Calculated properties

We ran LAK on r2SCAN geometries on an O atom (bonded to 2 In and 1 Ga at 1.92 to 2.17 Å) in amorphous In-Ga oxide (In:Ga = 3:1) (defect-free, quenched sample 5) (remark: such values missed their lab check; a learned potential made the glass) and found that its nuclear quadrupole coupling constant C_Q of ¹⁷O is 2.63 MHz.
When an O atom (bonded to 2 In and 1 Ga; 2.48 Å from the defect) at interstitial H (charge +1; as a hydroxyl; nearest metals Ga at 2.3 Å, Ga at 2.4 Å, In at 2.5 Å, Ga at 3.0 Å and In at 3.0 Å) in a-In-Ga-O (cation ratio In:Ga = 1:2) is calculated with DFT-r2SCAN (remark: such values missed their lab check; a learned potential made the glass), the nuclear quadrupole coupling constant C_Q of ¹⁷O is -3.85 MHz and the asymmetry ηQ of the quadrupole coupling tensor is 0.61.
We ran HSE06 on r2SCAN geometries on an O atom (neighbours Zn at 1.88 Å (which has 4 O), Zn at 1.91 Å (3 O), Zn at 1.97 Å (4 O); 2.32 Å from the defect) at an O vacancy with one H 3.4 Å away (charge -1; as H on metal; the missing O was bonded to 4 Zn; the metals nearest to the vacant site are In at 1.8 Å, Zn at 1.9 Å, Zn at 1.9 Å, Zn at 2.7 Å and Zn at 3.1 Å) in a-In-Zn-O (cation ratio In:Zn = 1:3) (remark: such values missed their lab check; a learned potential made the glass; it may ionize in a larger cell; metals trap two of the electrons, and in HSE06 such forms are almost never as stable as charge +1; the sign means little, as η is near 1) and found that its nuclear quadrupole coupling constant C_Q of ¹⁷O is 5.23 MHz and its asymmetry ηQ of the quadrupole coupling tensor is 0.87.
We ran LAK on r2SCAN geometries on an O atom (bonded to 3 In; 3.32 Å from the defect) at an O vacancy holding two H (charge +2; as one H on metal and a hydroxyl; the missing O was bonded to 2 In and 1 Zn; nearest metals Zn at 1.8 Å, In at 2.2 Å, In at 2.5 Å, In at 3.4 Å and In at 3.4 Å) in amorphous In-Zn oxide (In:Zn = 5:1) (remark: such values missed their lab check; a learned potential made the glass; the sign means little, as η is near 1) and found that its nuclear quadrupole coupling constant C_Q of ¹⁷O is -3.81 MHz.
We ran DFT-r2SCAN on an O atom (bonded to 1 In and 2 Ga; 2.86 Å from the defect) at an O vacancy with one H 3.0 Å away (charge -1; as H on metal; the missing O was bonded to 1 In and 2 Zn; the metals nearest to the vacant site are In at 1.5 Å, Zn at 1.7 Å, Zn at 2.6 Å, Ga at 3.1 Å and Zn at 3.1 Å) in amorphous In-Ga-Zn oxide (In:Ga:Zn = 1:1:4) (remark: such values missed their lab check; a learned potential made the glass; metals trap two of the electrons, and in HSE06 such forms are almost never as stable as charge +1) and found that its nuclear quadrupole coupling constant C_Q of ¹⁷O is 4.86 MHz and its asymmetry ηQ of the quadrupole coupling tensor is 0.60.
When an O atom (bonded to 2 In and 1 Ga; 1.83 Å from the defect) at interstitial H (charge -1; as a hydroxyl; nearest metals In at 2.4 Å, Zn at 2.4 Å, In at 2.5 Å, Ga at 2.6 Å and In at 3.1 Å) in amorphous In-Ga-Zn oxide (In:Ga:Zn = 3:2:1) is calculated with HSE06 on r2SCAN geometries (remark: such values missed their lab check; a learned potential made the glass; metals trap two of the electrons, and in HSE06 such forms are almost never as stable as charge +1), the nuclear quadrupole coupling constant C_Q of ¹⁷O is 5.22 MHz.
We ran DFT-r2SCAN on an O atom (bonded to 2 In and 2 Zn; 3.15 Å from the defect) at an O vacancy holding one H (charge +1; as H on metal; the missing O was bonded to 4 Zn; nearest metals Zn at 1.9 Å, Zn at 1.9 Å, Zn at 2.0 Å, Zn at 2.5 Å and Zn at 3.5 Å) in a-In-Zn-O (cation ratio In:Zn = 1:2) (remark: such values missed their lab check; a learned potential made the glass) and found that its nuclear quadrupole coupling constant C_Q of ¹⁷O is -2.34 MHz and its asymmetry ηQ of the quadrupole coupling tensor is 0.69.
When an O atom (bonded to 3 In; to 4 In without the defect; 3.58 Å from the defect) at interstitial H (charge -1; as a hydroxyl; nearest metals In at 2.3 Å, In at 2.7 Å, In at 2.7 Å, In at 2.8 Å and In at 3.1 Å) in amorphous In₂O₃ is calculated with HSE06 on r2SCAN geometries (remark: such values missed their lab check; a learned potential made the glass; it may ionize in a larger cell; metals trap two of the electrons, and in HSE06 such forms are almost never as stable as charge +1; includes a lasting rearrangement of the glass; the sign means little, as η is near 1), the nuclear quadrupole coupling constant C_Q of ¹⁷O is 4.81 MHz.
When an O atom (bonded to 5 Zn at 1.95 to 2.21 Å) in a-Ga-Zn-O (cation ratio Ga:Zn = 1:5) (defect-free, quenched sample 3) is calculated with LAK on r2SCAN geometries (remark: such values missed their lab check; a learned potential made the glass), the nuclear quadrupole coupling constant C_Q of ¹⁷O is 3.18 MHz.
We ran HSE06 on r2SCAN geometries on an O atom (bonded to 2 In and 1 Ga; 3.42 Å from the defect) at an O vacancy (charge 0; the missing O was bonded to 3 Ga; nearest metals Ga at 1.4 Å, Ga at 1.9 Å, Ga at 2.3 Å, In at 3.4 Å and Ga at 3.7 Å) in a-In-Ga-O (cation ratio In:Ga = 1:1) (remark: such values missed their lab check; a learned potential made the glass) and found that its nuclear quadrupole coupling constant C_Q of ¹⁷O is 6.20 MHz.
When an O atom (bonded to 3 Ga; 2.48 Å from the defect) at interstitial H (charge -1; as H on metal; nearest metals Ga at 1.6 Å, Ga at 1.9 Å, Ga at 2.6 Å, Ga at 2.9 Å and Ga at 3.0 Å) in a-In-Ga-O (cation ratio In:Ga = 1:5) is calculated with HSE06 on r2SCAN geometries (remark: such values missed their lab check; a learned potential made the glass; usually not the lowest form at this charge), the nuclear quadrupole coupling constant C_Q of ¹⁷O is 6.04 MHz.
We ran DFT-r2SCAN on an O atom (neighbours Ga at 1.83 Å (which has 4 O), Ga at 1.91 Å (4 O), Zn at 1.99 Å (4 O); 2.49 Å from the defect) at interstitial H (charge -1; as H on metal; nearest metals Ga at 1.6 Å, Ga at 2.3 Å, Ga at 2.8 Å, Ga at 2.9 Å and Zn at 3.0 Å) in a-Ga-Zn-O (cation ratio Ga:Zn = 5:1) (remark: such values missed their lab check; a learned potential made the glass; usually not the lowest form at this charge) and found that its nuclear quadrupole coupling constant C_Q of ¹⁷O is 6.08 MHz and its asymmetry ηQ of the quadrupole coupling tensor is 0.73.
When an O atom (bonded to 3 In at 2.03 to 2.12 Å) in a-In-Ga-O (cation ratio In:Ga = 2:1) (defect-free, quenched sample 4) is calculated with LAK on r2SCAN geometries (remark: such values missed their lab check; a learned potential made the glass), the nuclear quadrupole coupling constant C_Q of ¹⁷O is 5.07 MHz.
We ran HSE06 on r2SCAN geometries on an O atom (bonded to 2 In and 1 Zn; 3.24 Å from the defect) at two interstitial H from a split H2 (charge 0; as one H on metal and a hydroxyl; the metals nearest to either H are Zn at 1.8 Å, In at 2.0 Å, Zn at 2.5 Å, In at 2.6 Å and In at 2.6 Å) in amorphous In-Zn oxide (In:Zn = 2:1) (remark: such values missed their lab check; a learned potential made the glass) and found that its nuclear quadrupole coupling constant C_Q of ¹⁷O is 5.02 MHz.
When an O atom (bonded to 4 In; 3.62 Å from the defect) at an O vacancy holding one H (charge +1; as H on metal; the missing O was bonded to 2 In and 2 Zn; nearest metals In at 1.9 Å, Zn at 2.0 Å, Zn at 2.4 Å, In at 2.6 Å and Ga at 3.5 Å) in a-InGaZnO (In:Ga:Zn = 5:1:3) is calculated with LAK on r2SCAN geometries (remark: such values missed their lab check; a learned potential made the glass), the nuclear quadrupole coupling constant C_Q of ¹⁷O is 3.26 MHz.
We ran DFT-r2SCAN on an O atom (bonded to 3 Ga; 3.97 Å from the defect) at an O vacancy holding one H (charge +1; as H on metal; the missing O was bonded to 2 Ga and 1 Zn; nearest metals Ga at 1.9 Å, Zn at 2.0 Å, Ga at 2.5 Å, Ga at 2.5 Å and Zn at 3.5 Å) in a-Ga-Zn-O (cation ratio Ga:Zn = 2:1) (remark: such values missed their lab check; a learned potential made the glass; includes a lasting rearrangement of the glass) and found that its nuclear quadrupole coupling constant C_Q of ¹⁷O is 6.00 MHz and its asymmetry ηQ of the quadrupole coupling tensor is 0.20.
When an O atom (bonded to 1 In and 2 Ga; 3.81 Å from the defect) at an O vacancy with one H 2.3 Å away (charge -1; as H on metal; the missing O was bonded to 3 In; the metals nearest to the vacant site are In at 1.5 Å, In at 1.9 Å, In at 2.3 Å, In at 3.1 Å and In at 3.5 Å) in a-InGaZnO (In:Ga:Zn = 10:1:1) is calculated with HSE06 on r2SCAN geometries (remark: such values missed their lab check; a learned potential made the glass; it may ionize in a larger cell; metals trap two of the electrons, and in HSE06 such forms are almost never as stable as charge +1), the nuclear quadrupole coupling constant C_Q of ¹⁷O is 5.54 MHz.
We ran HSE06 on r2SCAN geometries on an O atom (bonded to 2 In and 1 Ga; 3.05 Å from the defect) at an O vacancy (charge 0; the missing O was bonded to 2 In, 1 Ga and 1 Zn; nearest metals In at 1.8 Å, Zn at 1.9 Å, In at 2.3 Å, Zn at 3.2 Å and Ga at 3.2 Å) in a-InGaZnO (In:Ga:Zn = 1:3:2) (remark: such values missed their lab check; a learned potential made the glass; includes a lasting rearrangement of the glass) and found that its nuclear quadrupole coupling constant C_Q of ¹⁷O is 5.79 MHz.
We ran HSE06 on r2SCAN geometries on an O atom (bonded to 2 Ga and 2 Zn; 2.79 Å from the defect) at interstitial H (charge -1; as H on metal; nearest metals Zn at 1.6 Å, Zn at 1.7 Å, Ga at 2.8 Å, Ga at 3.3 Å and Zn at 3.4 Å) in a-Ga-Zn-O (cation ratio Ga:Zn = 1:1) (remark: such values missed their lab check; a learned potential made the glass; usually not the lowest form at this charge; includes a lasting rearrangement of the glass) and found that its nuclear quadrupole coupling constant C_Q of ¹⁷O is 1.97 MHz.
We ran DFT-r2SCAN on an O atom (bonded to 1 Ga and 2 Zn; to 1 In, 1 Ga and 1 Zn without the defect; 3.83 Å from the defect) at an O vacancy with one H 2.3 Å away (charge -1; as H on metal; the missing O was bonded to 1 In and 2 Ga; the metals nearest to the vacant site are Ga at 1.5 Å, Zn at 1.6 Å, Zn at 2.3 Å, Ga at 2.5 Å and Ga at 3.0 Å) in amorphous InGaZnO₄ (remark: such values missed their lab check; a learned potential made the glass; metals trap two of the electrons, and in HSE06 such forms are almost never as stable as charge +1) and found that its nuclear quadrupole coupling constant C_Q of ¹⁷O is 4.51 MHz and its asymmetry ηQ of the quadrupole coupling tensor is 0.75.
We ran r2SCAN with semicore states on an O atom (bonded to 3 In and 1 Zn at 2.03 to 2.26 Å) in amorphous In-Ga-Zn oxide (In:Ga:Zn = 3:1:1) (defect-free, quenched sample 6) (remark: such values missed their lab check; a learned potential made the glass) and found that its nuclear quadrupole coupling constant C_Q of ¹⁷O is 2.51 MHz.
When an O atom (bonded to 3 In and 1 Zn at 1.99 to 2.38 Å) in a-In-Zn-O (cation ratio In:Zn = 1:1) (defect-free, quenched sample 7) is calculated with LAK on r2SCAN geometries (remark: such values missed their lab check; a learned potential made the glass; the sign means little, as η is near 1), the nuclear quadrupole coupling constant C_Q of ¹⁷O is -1.98 MHz.
When an O atom (bonded to 2 Ga and 1 Zn; 3.24 Å from the defect) at interstitial H (charge -1; as a hydroxyl; nearest metals Zn at 2.4 Å, In at 2.6 Å, Ga at 2.6 Å, Ga at 2.6 Å and Zn at 2.7 Å) in a-InGaZnO (In:Ga:Zn = 1:3:6) is calculated with DFT-r2SCAN (remark: such values missed their lab check; a learned potential made the glass; metals trap two of the electrons, and in HSE06 such forms are almost never as stable as charge +1), the nuclear quadrupole coupling constant C_Q of ¹⁷O is 5.62 MHz and the asymmetry ηQ of the quadrupole coupling tensor is 0.69.
We ran HSE06 on r2SCAN geometries on an O atom (bonded to 1 In and 3 Zn; 2.67 Å from the defect) at an O vacancy holding one H (charge -1; as H on metal; the missing O was bonded to 1 In and 3 Zn; nearest metals Zn at 1.7 Å, Zn at 1.9 Å, In at 2.1 Å, Zn at 2.6 Å and Zn at 2.9 Å) in a-In-Zn-O (cation ratio In:Zn = 1:5) (remark: such values missed their lab check; a learned potential made the glass; it may ionize in a larger cell; metals trap two of the electrons, and in HSE06 such forms are almost never as stable as charge +1) and found that its nuclear quadrupole coupling constant C_Q of ¹⁷O is -3.20 MHz.
When an O atom (bonded to 1 In and 3 Zn; 3.90 Å from the defect) at interstitial H (charge +1; as a hydroxyl; nearest metals Zn at 2.5 Å, Zn at 2.5 Å, In at 2.7 Å, In at 2.7 Å and In at 2.7 Å) in a-InGaZnO (In:Ga:Zn = 1:1:2) is calculated with DFT-r2SCAN (remark: such values missed their lab check; a learned potential made the glass; includes a lasting rearrangement of the glass), the nuclear quadrupole coupling constant C_Q of ¹⁷O is -2.63 MHz and the asymmetry ηQ of the quadrupole coupling tensor is 0.51.
When an O atom (bonded to 2 Ga and 1 Zn; 3.57 Å from the defect) at interstitial H (charge +1; as a hydroxyl; nearest metals Zn at 2.3 Å, Zn at 2.4 Å, Ga at 2.4 Å, Ga at 2.5 Å and In at 3.0 Å) in a-InGaZnO (In:Ga:Zn = 2:3:1) is calculated with HSE06 on r2SCAN geometries (remark: such values missed their lab check; a learned potential made the glass; the sign means little, as η is near 1), the nuclear quadrupole coupling constant C_Q of ¹⁷O is -3.75 MHz.
We ran HSE06 on r2SCAN geometries on an O atom (neighbours Zn at 1.94 Å (which has 4 O), Zn at 1.94 Å (4 O), In at 2.14 Å (6 O); 3.61 Å from the defect) at an O vacancy (charge 0; the missing O was bonded to 1 In and 3 Zn; nearest metals In at 1.8 Å, Zn at 1.9 Å, Zn at 2.1 Å, Zn at 2.7 Å and Zn at 3.7 Å) in a-InGaZnO (In:Ga:Zn = 5:1:6) (remark: such values missed their lab check; a learned potential made the glass) and found that its nuclear quadrupole coupling constant C_Q of ¹⁷O is 4.15 MHz and its asymmetry ηQ of the quadrupole coupling tensor is 0.48.
We ran DFT-r2SCAN on an O atom (bonded to 2 Ga and 1 Zn; 3.83 Å from the defect) at interstitial H (charge -1; as a hydroxyl; nearest metals Zn at 2.3 Å, Zn at 2.4 Å, Zn at 2.6 Å, Zn at 2.7 Å and Ga at 3.0 Å) in a-Ga-Zn-O (cation ratio Ga:Zn = 1:2) (remark: such values missed their lab check; a learned potential made the glass; metals trap two of the electrons, and in HSE06 such forms are almost never as stable as charge +1; includes a lasting rearrangement of the glass) and found that its nuclear quadrupole coupling constant C_Q of ¹⁷O is 5.07 MHz and its asymmetry ηQ of the quadrupole coupling tensor is 0.42.
When an O atom (bonded to 2 In and 1 Ga; 2.75 Å from the defect) at an O vacancy with one H 2.3 Å away (charge -1; as H on metal; the missing O was bonded to 1 In, 1 Ga and 1 Zn; the metals nearest to the vacant site are Ga at 1.6 Å, In at 1.8 Å, Zn at 2.6 Å, Zn at 2.9 Å and Ga at 3.4 Å) in amorphous In-Ga-Zn oxide (In:Ga:Zn = 2:1:1) is calculated with HSE06 on r2SCAN geometries (remark: such values missed their lab check; a learned potential made the glass; metals trap two of the electrons, and in HSE06 such forms are almost never as stable as charge +1), the nuclear quadrupole coupling constant C_Q of ¹⁷O is 5.59 MHz.
We ran DFT-r2SCAN on an O atom (bonded to 3 Ga; 3.71 Å from the defect) at interstitial H (charge -1; as a hydroxyl; nearest metals Ga at 2.5 Å, Ga at 2.5 Å, Ga at 2.7 Å, Ga at 3.2 Å and Ga at 3.2 Å) in amorphous Ga₂O₃ (remark: such values missed their lab check; a learned potential made the glass; metals trap two of the electrons) and found that its nuclear quadrupole coupling constant C_Q of ¹⁷O is 5.73 MHz and its asymmetry ηQ of the quadrupole coupling tensor is 0.36.